First-principles data

| crystal | symmetry | system | method | result |
|---|---|---|---|---|
| GaNbRh2 | No. 139 | (213)-oriented surface | r²SCAN | work function 4.52 eV |
| scheelite zirconium germanate | - | start: r²SCAN | G0W0 from r²SCAN | least direct gap by G0W0 from r2SCAN 6.52 eV; excess of the least direct gap over the band gap by G0W0 from r2SCAN 0.14 eV |
| C6Te2F12 | P21/c | (10-2) surface | r²SCAN+rVV10 | surface energy 0.11 J/m² |
| Co2MnGe | Fm-3m | - | r²SCAN | elongation of the equilibrium shape 1; flatness of the equilibrium shape 1; mean surface energy of the equilibrium shape 2.125 J/m²; formation energy of a 5 nm particle -0.078 eV per atom; sphericity of the equilibrium shape 0.94 |